ordered Mg0.75Zn0.25Se in P-43m, p-type carriers by r²SCAN with spin–orbit coupling => S at carrier concentration 1e+18 cm⁻³ and T = 600 K 684 μV/K, S at carrier concentration 1e+19 cm⁻³ and T = 600 K 486 μV/K, S at carrier concentration 1e+20 cm⁻³ and T = 600 K 293 μV/K, S at carrier concentration 1e+21 cm⁻³ and T = 600 K 131 μV/K
H3KMg in Pm-3m, n-type carriers by HSE06 with spin–orbit coupling => S at carrier concentration 1e+18 cm⁻³ and T = 600 K -450 μV/K, S at carrier concentration 1e+19 cm⁻³ and T = 600 K -256 μV/K, S at carrier concentration 1e+20 cm⁻³ and T = 600 K -94 μV/K
pyrite-type GeN2 in Pa-3, n-type carriers by r²SCAN with spin–orbit coupling => S at carrier concentration 1e+18 cm⁻³ and T = 600 K -687 μV/K, S at carrier concentration 1e+19 cm⁻³ and T = 600 K -489 μV/K, S at carrier concentration 1e+20 cm⁻³ and T = 600 K -294 μV/K, S at carrier concentration 1e+21 cm⁻³ and T = 600 K -123 μV/K
O2Tb2Te in I4/mmm, p-type carriers by HSE => S at carrier concentration 1e+18 cm⁻³ and T = 600 K 683 μV/K, S at carrier concentration 1e+19 cm⁻³ and T = 600 K 485 μV/K, S at carrier concentration 1e+20 cm⁻³ and T = 600 K 287 μV/K, S at carrier concentration 1e+21 cm⁻³ and T = 600 K 103 μV/K
β′-MoO3, p-type carriers by r²SCAN with spin–orbit coupling => S at carrier concentration 1e+18 cm⁻³ and T = 600 K 780 μV/K, S at carrier concentration 1e+19 cm⁻³ and T = 600 K 582 μV/K, S at carrier concentration 1e+20 cm⁻³ and T = 600 K 383 μV/K, S at carrier concentration 1e+21 cm⁻³ and T = 600 K 186 μV/K
Li2O6TeZr in R3, p-type carriers by HSE06 with spin–orbit coupling => S at carrier concentration 1e+18 cm⁻³ and T = 600 K 850 μV/K, S at carrier concentration 1e+19 cm⁻³ and T = 600 K 652 μV/K, S at carrier concentration 1e+20 cm⁻³ and T = 600 K 454 μV/K, S at carrier concentration 1e+21 cm⁻³ and T = 600 K 258 μV/K
LiNa3O7P2 in C222_1, n-type carriers by r²SCAN with spin–orbit coupling => S at carrier concentration 1e+18 cm⁻³ and T = 600 K -498 μV/K, S at carrier concentration 1e+19 cm⁻³ and T = 600 K -302 μV/K, S at carrier concentration 1e+20 cm⁻³ and T = 600 K -128 μV/K
HfMg2O4 in Fd-3m, p-type carriers by r²SCAN with spin–orbit coupling => S at carrier concentration 1e+18 cm⁻³ and T = 600 K 832 μV/K, S at carrier concentration 1e+19 cm⁻³ and T = 600 K 633 μV/K, S at carrier concentration 1e+20 cm⁻³ and T = 600 K 435 μV/K, S at carrier concentration 1e+21 cm⁻³ and T = 600 K 238 μV/K
S2Sc2Se in Immm, n-type carriers by r²SCAN with spin–orbit coupling => S at carrier concentration 1e+18 cm⁻³ and T = 600 K -626 μV/K, S at carrier concentration 1e+19 cm⁻³ and T = 600 K -430 μV/K, S at carrier concentration 1e+20 cm⁻³ and T = 600 K -256 μV/K, S at carrier concentration 1e+21 cm⁻³ and T = 600 K -128 μV/K
mullite-type Bi2Ga4O9, n-type carriers by HSE06 with spin–orbit coupling => S at carrier concentration 1e+18 cm⁻³ and T = 600 K -562 μV/K, S at carrier concentration 1e+19 cm⁻³ and T = 600 K -366 μV/K, S at carrier concentration 1e+20 cm⁻³ and T = 600 K -184 μV/K, S at carrier concentration 1e+21 cm⁻³ and T = 600 K -62 μV/K
BiInNi2Zr2 in I-42d, n-type carriers by r²SCAN with spin–orbit coupling (remark: The undoped crystal's own electrons and holes change the coefficient by 10 μV/K or more up to 10¹⁹ per cm³ at 600 K and up to 10²⁰ at 900 K, and the second set's often at heavier doping and lower temperature too. Those values hang on the gap, and on giving electrons and holes the same relaxation time. HSE06 gives these bands a gap of 0.50 eV) => S at carrier concentration 1e+18 cm⁻³ and T = 600 K -308 μV/K, S at carrier concentration 1e+19 cm⁻³ and T = 600 K -441 μV/K, S at carrier concentration 1e+20 cm⁻³ and T = 600 K -262 μV/K, S at carrier concentration 1e+21 cm⁻³ and T = 600 K -94 μV/K
S4SrY2 in Pnma, n-type carriers by HSE06 with spin–orbit coupling => S at carrier concentration 1e+18 cm⁻³ and T = 600 K -520 μV/K, S at carrier concentration 1e+19 cm⁻³ and T = 600 K -323 μV/K, S at carrier concentration 1e+20 cm⁻³ and T = 600 K -144 μV/K, S at carrier concentration 1e+21 cm⁻³ and T = 600 K -43 μV/K
Cu2HgSnS4 in Pmn21, electrons by HSE06 with spin–orbit coupling => S at carrier concentration 1e+18 cm⁻³ and T = 600 K -316 μV/K, S at carrier concentration 1e+19 cm⁻³ and T = 600 K -144 μV/K, S at carrier concentration 1e+20 cm⁻³ and T = 600 K -48 μV/K
BaHgS2 in Pmc2_1, p-type carriers by r²SCAN with spin–orbit coupling => S at carrier concentration 1e+18 cm⁻³ and T = 600 K 696 μV/K, S at carrier concentration 1e+19 cm⁻³ and T = 600 K 498 μV/K, S at carrier concentration 1e+20 cm⁻³ and T = 600 K 302 μV/K, S at carrier concentration 1e+21 cm⁻³ and T = 600 K 114 μV/K
MgIn2SnO6 in R3, holes by HSE06 with spin–orbit coupling => S at carrier concentration 1e+18 cm⁻³ and T = 600 K 823 μV/K, S at carrier concentration 1e+19 cm⁻³ and T = 600 K 625 μV/K, S at carrier concentration 1e+20 cm⁻³ and T = 600 K 427 μV/K, S at carrier concentration 1e+21 cm⁻³ and T = 600 K 231 μV/K
monazite-type CaO4Se, n-type carriers by HSE06 with spin–orbit coupling => S at carrier concentration 1e+18 cm⁻³ and T = 600 K -501 μV/K, S at carrier concentration 1e+19 cm⁻³ and T = 600 K -305 μV/K, S at carrier concentration 1e+20 cm⁻³ and T = 600 K -130 μV/K
SeTe2 in P6_3mc, n-type carriers by HSE06 with spin–orbit coupling => S at carrier concentration 1e+18 cm⁻³ and T = 600 K -232 μV/K, S at carrier concentration 1e+19 cm⁻³ and T = 600 K -218 μV/K, S at carrier concentration 1e+20 cm⁻³ and T = 600 K -130 μV/K, S at carrier concentration 1e+21 cm⁻³ and T = 600 K -50 μV/K
CaMoO4 in I4_1/amd, p-type carriers by HSE06 with spin–orbit coupling (remark: The holes are so heavy that they may hop rather than move in bands, which the calculation assumes) => S at carrier concentration 1e+18 cm⁻³ and T = 600 K 866 μV/K, S at carrier concentration 1e+19 cm⁻³ and T = 600 K 668 μV/K, S at carrier concentration 1e+20 cm⁻³ and T = 600 K 470 μV/K, S at carrier concentration 1e+21 cm⁻³ and T = 600 K 275 μV/K
C16H14CdN6S4 in P-1, holes by HSE06 with spin–orbit coupling (remark: The holes are so heavy that they may hop rather than move in bands, which the calculation assumes) => S at carrier concentration 1e+18 cm⁻³ and T = 600 K 780 μV/K, S at carrier concentration 1e+19 cm⁻³ and T = 600 K 582 μV/K, S at carrier concentration 1e+20 cm⁻³ and T = 600 K 384 μV/K, S at carrier concentration 1e+21 cm⁻³ and T = 600 K 187 μV/K
BaMg5Si3 in Cmcm, electrons by r²SCAN with spin–orbit coupling (remark: The undoped crystal's own electrons and holes change the coefficient by 10 μV/K or more up to 10¹⁹ per cm³ at 300 K, up to 10²⁰ at 600 K and up to 10²⁰ at 900 K, and the second set's often at heavier doping and lower temperature too. Those values, of which some even have their sign reversed, hang on the overlap, and on giving electrons and holes the same relaxation time. r2SCAN can close a real gap. HSE06 gives these bands a gap of 0.07 eV) => S at carrier concentration 1e+18 cm⁻³ and T = 600 K -4 μV/K, S at carrier concentration 1e+19 cm⁻³ and T = 600 K -18 μV/K, S at carrier concentration 1e+20 cm⁻³ and T = 600 K -109 μV/K, S at carrier concentration 1e+21 cm⁻³ and T = 600 K -55 μV/K
Sr2Ca(AsO4)2 in R-3m, electrons by r²SCAN with spin–orbit coupling => S at carrier concentration 1e+18 cm⁻³ and T = 600 K -476 μV/K, S at carrier concentration 1e+19 cm⁻³ and T = 600 K -281 μV/K, S at carrier concentration 1e+20 cm⁻³ and T = 600 K -112 μV/K
GeO8Zr3 in I-42m, n-type carriers by HSE06 with spin–orbit coupling => S at carrier concentration 1e+18 cm⁻³ and T = 600 K -757 μV/K, S at carrier concentration 1e+19 cm⁻³ and T = 600 K -559 μV/K, S at carrier concentration 1e+20 cm⁻³ and T = 600 K -363 μV/K, S at carrier concentration 1e+21 cm⁻³ and T = 600 K -184 μV/K
CuK2Se4V in Fddd, p-type carriers by r²SCAN with spin–orbit coupling (remark: The undoped crystal's own electrons and holes change the coefficient by 10 μV/K or more up to 10¹⁸ per cm³ at 900 K, and the second set's often at heavier doping and lower temperature too. Those values hang on the gap, and on giving electrons and holes the same relaxation time. r2SCAN usually makes a gap too narrow. HSE06 gives these bands a gap of 1.89 eV) => S at carrier concentration 1e+18 cm⁻³ and T = 600 K 718 μV/K, S at carrier concentration 1e+19 cm⁻³ and T = 600 K 520 μV/K, S at carrier concentration 1e+20 cm⁻³ and T = 600 K 323 μV/K, S at carrier concentration 1e+21 cm⁻³ and T = 600 K 141 μV/K
Al2O7Rb2Sb2 in P-3m1, n-type carriers by HSE06 with spin–orbit coupling => S at carrier concentration 1e+18 cm⁻³ and T = 600 K -611 μV/K, S at carrier concentration 1e+19 cm⁻³ and T = 600 K -414 μV/K, S at carrier concentration 1e+20 cm⁻³ and T = 600 K -224 μV/K, S at carrier concentration 1e+21 cm⁻³ and T = 600 K -76 μV/K
WO3 in P21/c, electrons by HSE06 with spin–orbit coupling => S at carrier concentration 1e+18 cm⁻³ and T = 600 K -643 μV/K, S at carrier concentration 1e+19 cm⁻³ and T = 600 K -445 μV/K, S at carrier concentration 1e+20 cm⁻³ and T = 600 K -249 μV/K, S at carrier concentration 1e+21 cm⁻³ and T = 600 K -77 μV/K
C4N4NiZn in P4_2/mcm, n-type carriers by r²SCAN with spin–orbit coupling => S at carrier concentration 1e+18 cm⁻³ and T = 600 K -742 μV/K, S at carrier concentration 1e+19 cm⁻³ and T = 600 K -544 μV/K, S at carrier concentration 1e+20 cm⁻³ and T = 600 K -347 μV/K, S at carrier concentration 1e+21 cm⁻³ and T = 600 K -155 μV/K
GaAlTe2 in P-6m2, holes by r²SCAN with spin–orbit coupling (remark: The undoped crystal's own electrons and holes change the coefficient by 10 μV/K or more up to 10¹⁸ per cm³ at 900 K, and the second set's often at heavier doping and lower temperature too. Those values hang on the gap, and on giving electrons and holes the same relaxation time. r2SCAN usually makes a gap too narrow. HSE06 gives these bands a gap of 1.10 eV) => S at carrier concentration 1e+18 cm⁻³ and T = 600 K 479 μV/K, S at carrier concentration 1e+19 cm⁻³ and T = 600 K 286 μV/K, S at carrier concentration 1e+20 cm⁻³ and T = 600 K 115 μV/K
C3H4LiN7O in P-1, n-type carriers by r²SCAN with spin–orbit coupling => S at carrier concentration 1e+18 cm⁻³ and T = 600 K -659 μV/K, S at carrier concentration 1e+19 cm⁻³ and T = 600 K -461 μV/K, S at carrier concentration 1e+20 cm⁻³ and T = 600 K -265 μV/K, S at carrier concentration 1e+21 cm⁻³ and T = 600 K -79 μV/K
O3ScY in Imma, p-type carriers by HSE06 with spin–orbit coupling => S at carrier concentration 1e+18 cm⁻³ and T = 600 K 630 μV/K, S at carrier concentration 1e+19 cm⁻³ and T = 600 K 432 μV/K, S at carrier concentration 1e+20 cm⁻³ and T = 600 K 242 μV/K, S at carrier concentration 1e+21 cm⁻³ and T = 600 K 99 μV/K
Ca4PtO6 in R-3c, holes by r²SCAN with spin–orbit coupling (remark: The holes are so heavy that they may hop rather than move in bands, which the calculation assumes) => S at carrier concentration 1e+18 cm⁻³ and T = 600 K 813 μV/K, S at carrier concentration 1e+19 cm⁻³ and T = 600 K 615 μV/K, S at carrier concentration 1e+20 cm⁻³ and T = 600 K 416 μV/K, S at carrier concentration 1e+21 cm⁻³ and T = 600 K 215 μV/K
BiLu3O3 in C2/m, p-type carriers by r²SCAN with spin–orbit coupling (remark: The undoped crystal's own electrons and holes change the coefficient by 10 μV/K or more up to 10¹⁸ per cm³ at 300 K, up to 10¹⁹ at 600 K and up to 10²⁰ at 900 K, and the second set's often at heavier doping and lower temperature too. Those values hang on the gap, and on giving electrons and holes the same relaxation time. r2SCAN usually makes a gap too narrow. HSE06 gives these bands a gap of 0.48 eV) => S at carrier concentration 1e+18 cm⁻³ and T = 600 K 272 μV/K, S at carrier concentration 1e+19 cm⁻³ and T = 600 K 275 μV/K, S at carrier concentration 1e+20 cm⁻³ and T = 600 K 202 μV/K, S at carrier concentration 1e+21 cm⁻³ and T = 600 K 52 μV/K
PSSe3Y in P-1, n-type carriers by HSE06 with spin–orbit coupling => S at carrier concentration 1e+18 cm⁻³ and T = 600 K -629 μV/K, S at carrier concentration 1e+19 cm⁻³ and T = 600 K -431 μV/K, S at carrier concentration 1e+20 cm⁻³ and T = 600 K -238 μV/K, S at carrier concentration 1e+21 cm⁻³ and T = 600 K -82 μV/K